Simulation summary

compound, case, theory, remark, result
the aqueous reaction SiH2F(GeH3) + H2O2 → SiH2F(OGeH3) + H2O, "undissociated molecules at 1 mol/L in pure water, no explicit solvent", DLPNO-CCSD(T)/CBS//B3LYP-D4 plus ωB97M-V/SMD solvation, checked against only a few measurements, Gibbs free energy change for the reaction at 25 °C -472.1 kJ/mol
Mn substitution for Si at the (112)[1-10] symmetric tilt GB in C11b-type MoSi2, area per solute atom of 0.82 nm², RPBE, not checked against measurements, "Rice-Wang ΔW_sep per solute, most favorable free-surface site on either side of the fracture (< 0 embrittling) 0.21 eV"
gaseous Zr(OMe), name: methoxozirconium, ωB97M-V without VV10//ωB97X-D3(BJ), -, molecular dipole moment 1.23 D
non-crystalline In–Ga–Zn oxide with [In]:[Ga]:[Zn] = 1:1:2, "O atom (neighbours Ga at 1.87 Å (which has 4 O), Zn at 2.01 Å (4 O), Ga at 2.15 Å (5 O), In at 2.22 Å (5 O)), quenched structure 3, no defects", LAK ΔSCF on r²SCAN geometries, not checked against measurements; a learned potential made the glass, ΔE_B(O 1s) with respect to the pristine-film O average 0.40 eV
hydrogenated amorphous silicon carbonitride (SiCN:H) with 21% H (modelled as Si46N32C26H28), "reaction Si-C + HF → Si-F + H-C of one molecule with one Si-C bond, mean over 3 typical bonds", r²SCAN+rVV10, "barely checked against measurements; the glass is a bond-switching model; this glass's gap and easiest reactions may be those of defects; probably about 0.2 eV too low, to judge by coupled cluster on molecules; many such bonds gave no path", reaction barrier measured from the free molecule and the empty glass 0.98 eV; E_TS − E(lowest state of the molecule beside the bond) 1.16 eV
the reaction BHOC(CH3)(CHC(CH3)(O))* → BOC(CH3)(CHC(CH3)(O))* + H* on Ru(0001), -, r²SCAN+rVV10//rev-vdW-DF2, the same calculation in rev-vdW-DF2 missed its lab check, activation energy from the adsorbed reactant 0.32 eV
wz-Ga0.75Sc0.25N with a cation-site Al concentration of 16.7%, "stress-free, Ga28Sc12Al8N48 SQS supercell, one configuration, monodomain", HSE06, the same calculation in r2SCAN+rVV10 missed its lab check, "piezoelectric coefficient d33 9.3 pm/V; piezoelectric coefficient d31 -3.6 pm/V; piezoelectric coefficient d15 -2.9 pm/V; substrate-clamped piezoelectric response d33,f along c 6.03 pm/V"
transition state 3 in the aqueous-phase B–O scission of the B2O3 model cluster B(OH)2-OB(OH)2 by HF, "3 further explicit waters, etchant at 1 mol/L, associative path; at this point: B-O breaks", B3LYP-D4/C-PCM, -, length of the B–O bond to the leaving group 1.981 Å; imaginary frequency magnitude 194 cm^-1
"single tungsten adatom at an A-type step, with its square microfacet, on Pt(111)", -, PBEsol, "the same calculation in r2SCAN+rVV10 missed its lab check on metal adatoms; the adatom is metastable, as it's lower once it enters or rearranges the surface", energy change on adsorbing a free atom at the step's foot (negative if bound) -8.642 eV
bare (001) surface of C54-TiSi2, "C atom (bonded to 3 H and C, and to Ti of the surface) of intact adsorbed C2H6, coverage = 0.64/nm2", RPBE ΔSCF on r²SCAN+rVV10 geometries, "its lab check passed, but had no case like this; the thin slab distorts; the surface is metastable, as it has a lower form", Fermi-referenced C 1s XPS binding energy calibrated to a single measured peak 285.34 eV
wz-Al0.75Sc0.25N with a cation-site In concentration of 16.7%, "no applied stress, one SQS realization with cell contents Al28Sc12In8N48", PBEsol, -, longitudinal acoustic velocity along c (open circuit) 7.95 km s⁻¹
non-crystalline In–Ga–Zn oxide with [In]:[Ga]:[Zn] = 3:2:1, "In atom (neighbours O at 2.04, 2.06, 2.07 and 2.07 Å; nearest metal Ga at 3.27 Å; 5.02 Å from the defect) at an O vacancy (charge +1; the missing O was bonded to 1 In, 1 Ga and 1 Zn; nearest metals Ga at 1.9 Å, Zn at 2.5 Å, In at 2.6 Å, In at 3.1 Å and Ga at 3.4 Å)", HSE06 on r²SCAN geometries, a learned potential made the glass; it may ionize in a larger cell; this form is never the stable one in HSE06, local s spin magnetization inside the PAW sphere 0.006 electrons; spin-up minus spin-down p occupancy of the atom's PAW sphere 0.003 electrons; d-orbital spin population in the atom's PAW sphere 0.001 electrons
InGaZnO4 with an amorphous structure, "O atom (neighbours Zn at 2.00 Å (which has 4 O), In at 2.15 Å (6 O), In at 2.16 Å (6 O), In at 2.20 Å (6 O)), quenched structure 2, no defects", HSE06 ΔSCF on r²SCAN geometries, not checked against measurements; a learned potential made the glass, ΔE_B(O 1s) with respect to the pristine-film O average -0.27 eV
"a rearranged form of amorphous Al2O3 with OH, after replacing 3.6 OH per nm² by Br", 1.11 nm² cell, r²SCAN+rVV10, "a rebuilt layer, which a real surface needn't reach; one patch of a glass that a learned potential made", "vacuum level offset between the modified and unmodified surfaces (modified minus unmodified), referenced to the bulk-like region of the slab 2.52 eV"
breaking of the Si-N bond of the SiN_x model cluster Si(OH)2F-NHSiH3 by the HF/H3O⁺ pair in water, "extra explicit H2O: 3, etchant: 1 mol/L, preassociated, mechanism: associative", B3LYP-D4/C-PCM, this method missed its lab check; ωB97M-V's Si-N barriers are far below those from measured etch rates, Gibbs free energy increase at 25 °C between the two points that define the ωB97M-V barrier 39.8 kJ/mol
Cl_Bi defect in a free-standing BiOCl monolayer, -, dielectric-dependent range-separated hybrid r²SCAN, the same atoms are lower as another defect; such values missed their lab check, (2-/0) CTL above the VBM 2.14 eV; (2-/0) CTL below the CBM 2.79 eV; absolute (0/-2) transition level (vacuum level = 0) -6.66 eV